[DFT-r2SCAN] rhombohedral ordered Zr0.4Ti0.6N (R-3m), O-on-N substitution (next to 6 Ti), with 6.67% oxygen: near-Fermi-level density of states (DOS, window half-width ≈ 0.4 eV) = 0.383 states/eV per atom
[DFT-HSE06] trigonal SnO2 (tin dioxide) (P3221), (0001) slab, 10.4 Å thick film: EA = 5.20 eV [observed: SnO2 (P42/mnm): electron affinity 4.9 eV]
[DFT-r2SCAN] orthorhombic AlInSc3N5 (Imm2), (010) slab, 9.0 Å thick film: ⟨dNN⟩ = 2.163 Å, slab thickness between the outermost nuclei = 6.874 Å, smallest interatomic separation = 2.042 Å
[DFT-PBEsol] orthorhombic Al8Ni4NbTaTi2 (Fmm2): near-Fermi-level density of states (DOS, window half-width ≈ 0.4 eV) = 0.753 states/eV per atom, energy relative to the composition-weighted average of TiTaNi2Al4 and TiNbNi2Al4 in their Pmm2 forms = -0.467 meV per atom
[DFT-PBEsol] trigonal Zn3Hg5CdMg3S12 (P31m), neutral vacancy on the Hg sublattice (site 2 of 3), 24-atom supercell, elemental reference states: formation energy = 2.72 eV
[DFT-PBE] tetragonal Al2InSc3Sb6 (P4mm): a = 4.093 Å, unit-cell edge length c = 18.49 Å
[HSE03] tetragonal ordered Ge0.75Si0.25 (P-4m2), (100) slab, hydrogen-terminated film, 9.9 Å thick: EA = 3.24 eV
[MACE-MPA-0 (machine-learned potential)] orthorhombic Ni2PdCo3Fe6 (Cmmm), neutral antisite Ni on the Fe sublattice (next to 4 Co, 4 Fe and 4 Ni), 24-atom supercell, elemental reference states: formation energy = -0.12 eV